First-principles data

DFT (LDA) predicts that pyrite-type GeN2 (space group Pa-3) (-3% uniaxial strain along [111]) has a hole eff. mass (directional harmonic avg.) of 0.487 mₑ. hybrid DFT (HSE06) predicts that PbCO3 (space group Pmmn) (remark: doubtful) has a hole eff. mass (directional harmonic avg.) of 2.643 mₑ. v2-sregTM predicts that NaO2Cl (space group C2/c) (remark: doubtful) has a hole eff. mass (directional harmonic avg.) of 4.281 mₑ. r2SCAN+rVV10 predicts that C5FeO5 (space group C2/c) (at 2 GPa) (remark: doubtful) has a hole eff. mass (directional harmonic avg.) of 5.279 mₑ.